Simulation summary

crystal	system	functional	wavenumber of the lowest-lying optical phonon at the Brillouin zone center [1/cm]
solid Lu(C2H12B2N)3(thf) (C2H12B2N has SMILES [BH3-][N+]([BH3-])(C)C)	molecular crystal, space group P21/c, Z = 4 in the primitive cell	rev-vdW-DF2	28